Computed values

Compound; System; Method; Remark; Result
α-cristobalite SiO2(101) slab terminated by 4.9 single Si–OH groups per nm² of surface; etch step (*O)SiF2(CH3) + H2O(g) → *OH + SiF2(CH3)(OH)(g) (H2O breaking the last Si-O back bond), A_cell = 1.63 nm²; rev-vdW-DF2//r²SCAN+rVV10; not checked against measurements; "initial-state adsorption energy Ead (negative for binding) -0.64 eV; ΣE(isolated products) − ΣE(isolated reactants) 0.30 eV; energy change on forming the adsorbed products from the separated reactants -0.35 eV; desorption energy of the gas-phase product 0.65 eV"
hydroxylated α-Al2O3(0001), with 15.3 bridging OH per nm²; reaction O-H* + Al2Cl6 → O-Al2Cl5* + HCl (first ligand exchange), 1.37 nm² cell; HSE06-D3(BJ)//r²SCAN+rVV10; "not checked against measurements; a bond of the adsorbed molecule has already changed"; reactant Ead (negative for exothermic adsorption) -3.59 eV
Si(100)-2×1 fully terminated by H–Si–Si–H dimers; reaction Si-H* + InCl3 → Si-InCl2* + HCl (ligand exchange on a hydrogen-ended surface), A_cell = 1.18 nm²; r²SCAN+rVV10; not checked against measurements; reactant Ead (negative for exothermic adsorption) -0.74 eV
β-Si3N4(0001) with 6.0 NH2 and 6.0 NH per nm²; etch step (*N)2(*NH)Si(CF3) + HCl(g) → (*N)2(*NH)SiCl + CHF3(g) (HCl replacing CF3), 1.50 nm² cell; r²SCAN+rVV10; "not checked against measurements; a proton is already shared or passed in the adsorbed state"; initial-state adsorption energy Ead (negative for binding) -1.10 eV
H-covered Ge(110); "reaction Si(SiH3)4(g) + H* → Si(SiH3)3* + SiH4(g) (exchange with a surface group; the two bonds swap partners) at a surface Ge atom, 1.36 nm² cell"; HSE06-D3(BJ)//r²SCAN+rVV10; not checked against measurements; "pre-reaction adsorption energy, negative when bound -0.56 eV; energy change on going from the separated reactants to the separated products -0.65 eV"
(0001)-oriented GaN with −3.0% in-plane lattice strain and an otherwise H-covered surface; "reaction NH3(g) + CH3* → NH2* + CH4(g) (exchange with a surface group; the molecule's H atom bonds to the surface group's C atom, and the rest of the molecule stays on the surface) at a surface Ga atom, three out of four top-layer atoms carry H, as does an Ga next to the site, 0.99 nm² simulation cell"; rev-vdW-DF2//r²SCAN+rVV10; not checked against measurements; "pre-reaction adsorption energy, negative when bound -1.74 eV; energy change on going from the separated reactants to the separated products -0.82 eV; pre-desorption reaction energy, from separated reactants to adsorbed products -0.50 eV"
Si0.5Ge0.5(100)-p(2×2) buckled-dimer surface, no adsorbates; etch step CH3F(g) → CH3 (on 1 Ge) + F (on 1 Si) (CH3F breaking its C-F bond), A_cell = 1.22 nm²; HSE06-D3(BJ)//r²SCAN+rVV10; "not checked against measurements; one random arrangement of the alloy"; "initial-state adsorption energy Ead (negative for binding) -0.35 eV; energy of the product state with respect to the non-interacting reactants -3.02 eV"